| Compound | Symmetry | Functional | Remark | Result | lab value |
|---|---|---|---|---|---|
| WC/Ga2AsP (001) Schottky contact | - | r²SCAN | - | interfacial energy σ 2.58 J/m² | - |
| ferroelectric orthorhombic ZrO2 (110) on a MgTe2O5 (001) substrate | - | r2SCAN+rVV10 with HSE06 band edges | - | barrier height for holes going from ZrO2 to MgTe2O5 -2.11 eV; barrier height for electrons going from MgTe2O5 to ZrO2 0.116 eV | - |
| Pd4S (110) on CdTe (110) | - | r2SCAN+rVV10 | this method failed a lab check: work of separation | work of interfacial separation 1.76 J/m² | - |
| ZnSe (100) on a MgS (100) substrate | - | r2SCAN+rVV10 with HSE06 band edges | - | barrier height for holes going from ZnSe to MgS 0.948 eV; barrier height for electrons going from MgS to ZnSe -0.545 eV | - |
| AlN (10-10) on Cu2O (111) | - | r2SCAN+rVV10 | - | work of interfacial separation 2.66 J/m²; minimum distance across the interface d_min 1.79 Å; interface dipole potential step ΔV -0.191 eV | - |
| alpha-zirconium | P6_3/mmc | r²SCAN | - | ρ_calc 6.45 g/cm³; energy above the lowest-energy combination of other phases 12 meV atom⁻¹; crystal binding energy relative to isolated atoms 5.68 eV atom⁻¹; total DOS at the Fermi energy 0.76 per eV per atom | density 6.49 g/cm³ (hcp, 298 K), cohesive energy 609 kJ/mol, or 6.31 eV per atom (atomisation enthalpy) |
| Cu2SnTe3 (010) on top of AgInS2 (103), fit 3 | - | r2SCAN+rVV10 with HSE06 band edges | this method failed a lab check: a barrier's change between two metals on one substrate | n-type barrier height 0.490 eV; p-type barrier height 0.964 eV | - |
| SrF2 (111) on rhombohedral InSe (0001) | - | r2SCAN+rVV10 | - | work of interfacial separation 0.302 J/m²; minimum distance across the interface d_min 3.47 Å; interface dipole potential step ΔV -0.000355 eV | - |
| TiN/Ga2AsSb (110) Schottky contact | - | r2SCAN with HSE06 band edges | this method failed a lab check: a barrier's change between two contacts on one III–V crystal; this method failed a lab check: a barrier's change between two nitrides or other such compounds on Si or Ge | n-type barrier height 0.00580 eV; p-type barrier height 0.406 eV | - |
| single-layer α-In2Se3 (octahedral In down)/TaS2 interface | - | r2SCAN+rVV10 with HSE06 band edges | this method failed a lab check: a barrier's change between two contacts, against spectra | n-type barrier height 0.656 eV; p-type barrier height 0.882 eV | - |
| InF3 (10-14) on a MgWO4 (110) substrate | - | r2SCAN+rVV10 with HSE06 band edges | - | barrier height for holes going from InF3 to MgWO4 -1.71 eV; barrier height for electrons going from MgWO4 to InF3 -0.0892 eV | - |
| interface of AgTaO3 with SrSnO3 (substrate: SrHf0.5Ge0.5O3(001)) | - | a dielectric-dependent hybrid + SOC | - | barrier height for holes going from AgTaO3 to SrSnO3 1.24 eV; calculated band gap E_g of AgTaO3 3.29 eV; calculated band gap E_g of SrSnO3 4.58 eV | - |
| LaOBr/PtSeTe bilayer | - | r2SCAN+rVV10 with HSE06 band edges | - | barrier height for electrons going from PtSeTe to LaOBr 1.27 eV | - |
| Au (111) on CaNb2O6 (100) | - | r2SCAN+rVV10 | - | minimum distance across the interface d_min 3.15 Å; interface dipole potential step ΔV 1.46 eV | - |
| LaSi on Si(110) | - | r²SCAN | - | interfacial energy σ 0.534 J/m² | - |
| InSb (110) on an AlInAs2 (112) [zincblende (110)] substrate | - | r2SCAN+rVV10 with HSE06 band edges | - | barrier height for holes going from InSb to AlInAs2 0.420 eV; barrier height for electrons going from AlInAs2 to InSb -0.890 eV | - |
| MgAl2S4/PtTeSe bilayer | - | r2SCAN+rVV10 with HSE06 band edges | - | barrier height for electrons going from PtTeSe to MgAl2S4 1.54 eV | - |
| hexagonal AlCuY | P-62m | r²SCAN | - | formation enthalpy -0.49 eV atom⁻¹ | - |
| cubic GeTe (100) on BiOBr (001) | - | r2SCAN+rVV10 | - | work of interfacial separation 0.244 J/m²; minimum distance across the interface d_min 3.54 Å; interface dipole potential step ΔV -0.0936 eV | - |
| Nb2O5 (001) on an Ag2GeS3 (100) substrate | - | r2SCAN+rVV10 with HSE06 band edges | - | barrier height for holes going from Nb2O5 to Ag2GeS3 -2.67 eV; barrier height for electrons going from Ag2GeS3 to Nb2O5 -0.187 eV | - |
| Sr3BiN (110) on a NiSi3P4 (102) substrate | - | r2SCAN+rVV10 with HSE06 band edges | - | barrier height for holes going from Sr3BiN to NiSi3P4 0.467 eV; barrier height for electrons going from NiSi3P4 to Sr3BiN 0.279 eV | - |
| AlAs (110) on Ba2CaWO6 (112), fit 3 | - | r2SCAN+rVV10 | - | work of interfacial separation 1.31 J/m²; minimum distance across the interface d_min 1.78 Å; interface dipole potential step ΔV 2.09 eV | - |
| TiSi2 (010) [Cmcm] on Fe2O3 (10-11) | - | r2SCAN+rVV10 | this method failed a lab check: work of separation | work of interfacial separation 2.71 J/m² | - |
| Cu6Sn5 (110) on VB (010) | - | r2SCAN+rVV10 | - | work of interfacial separation 3.76 J/m²; minimum distance across the interface d_min 2.19 Å; contact potential difference Φ(Cu6Sn5) − Φ(VB) 0.506 eV | - |
| P63/mmc AgAlO2(10-10) on Pm-3m SrTiO3(110) | - | r2SCAN+rVV10 | - | work of interfacial separation 0.706 J/m²; minimum distance across the interface d_min 2.03 Å; interface dipole potential step ΔV 1.05 eV | - |
| Fm-3m Cu(111) on R-3 ScCl3(0001) | - | r2SCAN+rVV10 | - | minimum distance across the interface d_min 3.15 Å; interface dipole potential step ΔV 0.446 eV | - |
| TiAl3 (101) on YNbO4 (010) | - | r2SCAN+rVV10 | this method failed a lab check: work of separation | work of interfacial separation 1.75 J/m² | - |
| RbHoS2 (0001) on a SnF4 (001) substrate | - | r2SCAN+rVV10 with HSE06 band edges | 4f levels left out | barrier height for holes going from RbHoS2 to SnF4 5.13 eV; barrier height for electrons going from SnF4 to RbHoS2 2.74 eV | - |
| orthorhombic perovskite calcium hafnium oxide | - | r²SCAN | - | cell volume per atom 12.7 Å³ per atom | - |
| Fm-3m Na2Se(110) on P63mc CdS(11-20), fit 3 | - | r2SCAN+rVV10 | - | work of interfacial separation 0.435 J/m²; minimum distance across the interface d_min 2.64 Å; interface dipole potential step ΔV -0.941 eV | - |
| Fm-3m TiN(100) on Cmc21 BaZnF4(110), fit 2 | - | r2SCAN+rVV10 with HSE06 band edges | this method failed a lab check: a barrier's change between two metals on one substrate | n-type barrier height 1.37 eV; p-type barrier height 5.80 eV | - |
| TlErS2 (0001) on a NaLuS2 (0001) substrate | - | r2SCAN+rVV10 with HSE06 band edges | 4f levels left out | barrier height for holes going from TlErS2 to NaLuS2 1.17 eV; barrier height for electrons going from NaLuS2 to TlErS2 -0.260 eV | - |